formula	space group	functional	remark	ΔE relative to the Pmn21 configuration [meV per atom]
InGaAs$_{2}$	Fdd2, no. 43	DFT-PBE	doubtful: it includes the strain energy of another functional's geometry	-5.403